Within rev-vdW-DF2, the reaction Rh(CH2CHCH2)* + O* → Rh* + CH2CH(CH2)O* on Rh(211) is found to have a Rh-C distance in the transition state (breaking bond) of 3.59 Å, a C-O distance in the transition state (forming bond) of 1.83 Å, a magnitude of the transition state's imaginary frequency (rigid slab) of 446 cm-1, a net Bader charge on the adsorbate in the transition state of -0.70 e and a zero-point correction to the forward barrier of 0.00 eV.